We ran r2SCAN molecular dynamics on one impact of a neutral 25 eV Ar atom on α-quartz SiO2(0001) with a geminal silanol coverage of 9.7 nm⁻² after HF addition at 5.6 nm⁻² (incident along the normal, aimed at a point 0.1 Å from the highest Si atom, on a line that passes 0.63 Å from O 3.1 Å above the top and 0.63 Å from H 2.6 Å above the top, slab at 0 K, depths below the host's highest atom, negative above it) (remark: the total energy wasn't well conserved; one trajectory, not a mean) and found that its substrate kinetic energy Ek at 53.3 fs is 11.75 eV, its substrate kinetic energy Ek at 121.3 fs is 11.26 eV, its substrate kinetic energy Ek at 207.9 fs is 9.46 eV, its substrate kinetic energy Ek at 294.7 fs is 7.13 eV and its substrate kinetic energy Ek at 412 fs is 4.69 eV.

When one impact of a neutral 25 eV Ar atom on initially bare monoclinic HfO2(-111), after adding 10.7 HCl per nm² (incident along the normal, on a line that passes 1.65 Å from Cl 1.4 Å below the top and 0.67 Å from H 4.0 Å below the top, slab at 0 K, depths below the host's highest atom, negative above it) is calculated with r2SCAN molecular dynamics (remark: the total energy wasn't well conserved; one trajectory, not a mean), the substrate kinetic energy Ek at 544.5 fs is 6.34 eV and the substrate kinetic energy Ek at 626.6 fs is 5.74 eV.

When one impact of a neutral 5 eV H atom on a-Al2O3 with F (reconstructed) (incident along the normal, aimed at a point 0.1 Å from the highest Al atom, on a line that passes 0.84 Å from F 1.3 Å above the top and 0.10 Å from Al at the top, slab at 0 K, depths below the host's highest atom, negative above it) is calculated with r2SCAN molecular dynamics (remark: one trajectory, not a mean; a learned potential made the glass), the substrate kinetic energy Ek at 12.2 fs is 0.38 eV, the substrate kinetic energy Ek at 14.7 fs is 0.41 eV, the substrate kinetic energy Ek at 19.2 fs is 0.30 eV, the substrate kinetic energy Ek at 23.8 fs is 0.32 eV, the substrate kinetic energy Ek at 26.1 fs is 0.36 eV and the substrate kinetic energy Ek at 30.5 fs is 0.44 eV.

We ran r2SCAN molecular dynamics on one impact of a neutral 75 eV Ar atom on F-modified Si(100) (13.5 F nm⁻² added to the bare p(2×2) buckled-dimer reconstruction) (incident along the normal, aimed at a point 0.1 Å from the middle of the widest gap between the top atoms, on a line that passes 1.44 Å from F 0.5 Å below the top and 0.89 Å from Si 3.5 Å below the top, slab at 0 K, depths below the host's highest atom, negative above it) (remark: one trajectory, not a mean) and found that its substrate kinetic energy Ek at 511.3 fs is 3.63 eV.

When one impact of a neutral 75 eV Ar atom on bare (110) face of W (incident along the normal, aimed at a point 0.1 Å from the highest W atom, on a line that passes 0.10 Å from W at the top and 1.48 Å from W 2.1 Å below the top, slab at 0 K, depths below the host's highest atom, negative above it) is calculated with r2SCAN molecular dynamics (remark: one trajectory, not a mean), the substrate kinetic energy Ek at 0.7 fs is 0.00 eV, the substrate kinetic energy Ek at 4.1 fs is 0.00 eV, the substrate kinetic energy Ek at 7.5 fs is 0.00 eV, the substrate kinetic energy Ek at 10.9 fs is 0.00 eV, the substrate kinetic energy Ek at 14.4 fs is 0.07 eV and the substrate kinetic energy Ek at 18.5 fs is 9.33 eV.

We ran r2SCAN molecular dynamics on one impact of a neutral 50 eV Ar atom on (100) face of MgO with no adsorbed species (incident along the normal, aimed at a point 0.1 Å from the highest Mg atom, on a line that passes 0.10 Å from Mg at the top and 0.09 Å from O 2.1 Å below the top, slab at 0 K, depths below the host's highest atom, negative above it) (remark: one trajectory, not a mean) and found that its substrate kinetic energy Ek at 242.7 fs is 14.51 eV and its substrate kinetic energy Ek at 325.7 fs is 11.92 eV.

We ran r2SCAN molecular dynamics on one impact of a neutral 35 eV Ar atom on bare (0001) face of Ru (incident along the normal, aimed at a point 0.1 Å from the highest Ru atom, on a line that passes 0.10 Å from Ru at the top and 1.48 Å from Ru 2.0 Å below the top, slab at 0 K, depths below the host's highest atom, negative above it) (remark: one trajectory, not a mean) and found that its substrate kinetic energy Ek at 34.6 fs is 20.66 eV, its substrate kinetic energy Ek at 44.6 fs is 12.67 eV, its substrate kinetic energy Ek at 54.3 fs is 15.74 eV, its substrate kinetic energy Ek at 63.9 fs is 15.03 eV, its substrate kinetic energy Ek at 104.9 fs is 6.38 eV and its substrate kinetic energy Ek at 649.8 fs is 3.92 eV.

We ran r2SCAN molecular dynamics on one impact of a neutral 50 eV Ar atom on bare (111) face of Cu (incident at 55° from the normal, on a line that passes 1.26 Å from Cu at the top and 0.38 Å from Cu at the top, slab at 0 K, depths below the host's highest atom, negative above it) (remark: one trajectory, not a mean) and found that its substrate kinetic energy Ek at 129.7 fs is 4.42 eV and its substrate kinetic energy Ek at 171.6 fs is 4.40 eV.

When one impact of a neutral 25 eV Ne atom on monolayer of MoS2 (incident along the normal, aimed at a point 0.1 Å from the highest Mo atom, on a line that passes 1.77 Å from S at the top and 1.80 Å from S at the top, slab at 0 K, depths below the host's highest atom, negative above it) is calculated with r2SCAN molecular dynamics (remark: one trajectory, not a mean), the substrate kinetic energy Ek at 0.8 fs is 0.00 eV, the substrate kinetic energy Ek at 5 fs is 0.00 eV, the substrate kinetic energy Ek at 9.3 fs is 0.01 eV, the substrate kinetic energy Ek at 13.8 fs is 0.19 eV, the substrate kinetic energy Ek at 19.2 fs is 1.65 eV and the substrate kinetic energy Ek at 24.5 fs is 6.04 eV.

We ran r2SCAN molecular dynamics on one impact of a neutral 25 eV Xe atom on Mo(110) + 0.5 ML O (3-fold hollow, 2×1) (incident along the normal, aimed at a point 0.1 Å from the highest Mo atom, on a line that passes 1.77 Å from O 1.1 Å above the top and 1.78 Å from O 1.1 Å above the top, slab at 0 K, depths below the host's highest atom, negative above it) (remark: one trajectory, not a mean) and found that its substrate kinetic energy Ek at 73.3 fs is 12.65 eV, its substrate kinetic energy Ek at 115.2 fs is 8.24 eV, its substrate kinetic energy Ek at 199.2 fs is 7.05 eV, its substrate kinetic energy Ek at 282.2 fs is 10.55 eV, its substrate kinetic energy Ek at 360.2 fs is 7.07 eV and its substrate kinetic energy Ek at 444.2 fs is 5.31 eV.

We ran r2SCAN molecular dynamics on one impact of a neutral 50 eV Ar atom on dimerized Si0.5Ge0.5(100) (2×1) with one Cl adsorbed on every dimer atom (incident along the normal, aimed at a point 0.1 Å from the highest Si atom, on a line that passes 0.64 Å from Cl 1.9 Å above the top and 0.10 Å from Si at the top, slab at 0 K, depths below the host's highest atom, negative above it) (remark: one trajectory, not a mean) and found that its substrate kinetic energy Ek at 0.8 fs is 0.00 eV, its substrate kinetic energy Ek at 5 fs is 0.00 eV, its substrate kinetic energy Ek at 9.2 fs is 0.01 eV, its substrate kinetic energy Ek at 13.5 fs is 0.29 eV, its substrate kinetic energy Ek at 18.5 fs is 6.19 eV and its substrate kinetic energy Ek at 26 fs is 28.96 eV.

When one impact of a neutral 25 eV Ar atom on free monolayer of h-BN (incident along the normal, on a line that passes 0.71 Å from B at the top and 0.73 Å from N at the top, slab at 0 K, depths below the host's highest atom, negative above it) is calculated with r2SCAN molecular dynamics (remark: one trajectory, not a mean), the substrate kinetic energy Ek at 81.5 fs is 12.70 eV, the substrate kinetic energy Ek at 110.1 fs is 12.11 eV, the substrate kinetic energy Ek at 150.4 fs is 12.55 eV and the substrate kinetic energy Ek at 192.3 fs is 11.04 eV.

We ran r2SCAN molecular dynamics on one impact of a neutral 5 eV F atom on bare TiN(100) (incident along the normal, aimed at a point 0.1 Å from the highest Ti atom, on a line that passes 0.10 Å from Ti 0.2 Å below the top and 0.10 Å from N 2.2 Å below the top, slab at 0 K, depths below the host's highest atom, negative above it) (remark: the total energy wasn't well conserved; one trajectory, not a mean) and found that its substrate kinetic energy Ek at 77.3 fs is 2.47 eV and its substrate kinetic energy Ek at 119.4 fs is 2.06 eV.